Calculated properties

compound	symmetry	system	theory	remark	result	lab value
Mo₂Si	P4/nmm, #129	-	vdW-DF-cx	-	average DOS within approximately ±0.2 eV of the Fermi level 0.760 states/eV per atom	-
TiNbRu₃Ga	Amm2, #38	-1.5% uniaxial strain along [001]	rev-vdW-DF2	-	average DOS within approximately ±0.2 eV of the Fermi level 0.213 states/eV per atom	-
A15 V₃Ge	-	-	DFT-LDA	-	average DOS within approximately ±0.2 eV of the Fermi level 1.555 states/eV per atom	-
infinite-layer LaNiO₂	-	-3% biaxial strain in the (100) plane, other dimensions held	MN15-L	-	average DOS within approximately ±0.2 eV of the Fermi level 0.151 states/eV per atom; ⟨vF⟩ 5.606 10⁵ m/s; spin polarisation in the vicinity of the Fermi level -31.28 %; highest spin moment of any atom 1.041 Bohr magnetons	-
Ta₂Nb₅	I4/mmm, #139	-	rMS-RPBEl	-	average DOS within approximately ±0.2 eV of the Fermi level 1.444 states/eV per atom	-
Ni₂HfGe₂	I4/mmm, #139	-	HSE06 hybrid DFT	-	average DOS within approximately ±0.2 eV of the Fermi level 0.350 states/eV per atom	-
Nb₂WVC₄	P3m1, #156	-	r2SCAN meta-GGA	-	average DOS within approximately ±0.2 eV of the Fermi level 0.705 states/eV per atom	-
Mn₅Pb	Cmmm, #65	-	WC	-	average DOS within approximately ±0.2 eV of the Fermi level 0.998 states/eV per atom; spin polarisation in the vicinity of the Fermi level -6.13 %; highest spin moment of any atom 2.856 Bohr magnetons	-
VPd₂	Immm, #71	-0.8% uniaxial strain along [001]	DFT (PBEsol)	-	average DOS within approximately ±0.2 eV of the Fermi level 0.821 states/eV per atom; ⟨vF⟩ 4.055 10⁵ m/s; E_strain 0.620 meV/atom; uniaxial stress (tension positive) -1.795 GPa	-
NiAs-type ScTe	P63/mmc	+1% biaxial strain in the (11-20) plane	HSE06 hybrid DFT	-	average DOS within approximately ±0.2 eV of the Fermi level 0.527 states/eV per atom; ⟨vF⟩ 4.678 10⁵ m/s; E_strain 2.061 meV/atom; average in-plane stress (tensile positive) 1.221 GPa	-
Y₂Fe₄Si₃Ge	Amm2, #38	-2.4% biaxial strain in the (001) plane	WC	-	average DOS within approximately ±0.2 eV of the Fermi level 0.973 states/eV per atom	-
GeSi6C	P3m1	+0.5% biaxial strain in the (0001) plane	r2SCAN+rVV10	-	average DOS within approximately ±0.2 eV of the Fermi level 0.068 states/eV per atom	-
Pb₂Ge₃	R3̄m, #166	-	r2SCAN meta-GGA	-	average DOS within approximately ±0.2 eV of the Fermi level 0.280 states/eV per atom	-
MoCuZn	P4mm, #99	-	DFT (PBEsol)	-	average DOS within approximately ±0.2 eV of the Fermi level 0.506 states/eV per atom; G_Hill 58.12 GPa; polycrystalline Young's modulus (Hill) 156.9 GPa; elastic stiffness constant C11 294.5 GPa; elastic stiffness constant C12 105.8 GPa; elastic stiffness constant C13 143.2 GPa	-
SnGe₂Se₆	C2/m, #12	-	optB88-vdW	-	average DOS within approximately ±0.2 eV of the Fermi level 0.457 states/eV per atom	-
GaSnSb	P3̄m1, #164	-1.5% uniaxial strain along [1-100]	LAK	-	average DOS within approximately ±0.2 eV of the Fermi level 0.011 states/eV per atom	-
Nb₅Ni	P4/mmm, #123	-	r2SCAN meta-GGA	-	average DOS within approximately ±0.2 eV of the Fermi level 1.132 states/eV per atom	-
YNi₄Si	Cmmm, #65	-	HISS	-	average DOS within approximately ±0.2 eV of the Fermi level 0.390 states/eV per atom	-
NiAs-type IrSb	-	+1.2% uniaxial strain along [1-100]	WC	-	average DOS within approximately ±0.2 eV of the Fermi level 0.493 states/eV per atom; ⟨vF⟩ 7.227 10⁵ m/s	-
Mn4Pd3Pt	P4/mmm	-	HISS	not the ground state	average DOS within approximately ±0.2 eV of the Fermi level 0.235 states/eV per atom; highest spin moment of any atom 4.543 Bohr magnetons	-
MoSi2-type Au₂Al	-	-1% biaxial strain in the (001) plane	DFT-LDA	-	average DOS within approximately ±0.2 eV of the Fermi level 0.223 states/eV per atom; ⟨vF⟩ 11.91 10⁵ m/s; E_strain 1.649 meV/atom; average in-plane stress (tensile positive) -1.595 GPa	-
hexagonal NbB₂	-	-	DFT (PBEsol)	-	average DOS within approximately ±0.2 eV of the Fermi level 0.341 states/eV per atom; ⟨vF⟩ 8.240 10⁵ m/s; G_Hill 222.1 GPa; polycrystalline Young's modulus (Hill) 535.4 GPa; elastic stiffness constant C11 626.2 GPa; elastic stiffness constant C12 117.4 GPa	Young's modulus = 630 GPa
ThSi2-type YSi₂	I4₁/amd, #141	+3% uniaxial strain along [100], other dimensions held	MVS	-	average DOS within approximately ±0.2 eV of the Fermi level 0.408 states/eV per atom	-
Zn₄SnSe₅	I4/mmm, #139	on the lattice of Cd4SnSe5	DFT (PBEsol)	-	average DOS within approximately ±0.2 eV of the Fermi level 0.222 states/eV per atom	-
TiMoS₂Te₂	P3m1, #156	+3% shear strain between [11-20] and [0001]	r2SCAN+D3(BJ)	-	average DOS within approximately ±0.2 eV of the Fermi level 0.247 states/eV per atom; E_strain 0.646 meV/atom; shear stress 0.286 GPa	-
Hf₂PdIr	Fm3̄m, #225	-	r2SCAN meta-GGA	-	average DOS within approximately ±0.2 eV of the Fermi level 0.739 states/eV per atom	-
Mg3Pd4In2	P-3m1	on the lattice of Mg3Pd4Al2	r2SCAN+SOC	-	average DOS within approximately ±0.2 eV of the Fermi level 0.317 states/eV per atom	-
BaSi	Imma, #74	-	rev-vdW-DF2	-	average DOS within approximately ±0.2 eV of the Fermi level 0.329 states/eV per atom; ⟨vF⟩ 5.621 10⁵ m/s	-
Ru2Cu	I4/mmm	-	HSE03+SOC	-	average DOS within approximately ±0.2 eV of the Fermi level 0.571 states/eV per atom; ⟨vF⟩ 5.911 10⁵ m/s	-
Ti₄Mo₃Pt	Pmmm, #47	-	DFT (PBEsol)	-	average DOS within approximately ±0.2 eV of the Fermi level 1.029 states/eV per atom; G_Hill 59.34 GPa; polycrystalline Young's modulus (Hill) 161.8 GPa; Poisson's ratio (Voigt–Reuss–Hill average) 0.363; longitudinal wave velocity of the polycrystalline aggregate 5.477 km/s; S-wave velocity of the polycrystalline material 2.539 km/s	-
Zr4IrCu	Cmmm	-	rMS-RPBEl	-	average DOS within approximately ±0.2 eV of the Fermi level 0.537 states/eV per atom	-
BeCu₄S₄Te	R3m, #160	-	HSEsol	-	average DOS within approximately ±0.2 eV of the Fermi level 0.421 states/eV per atom	-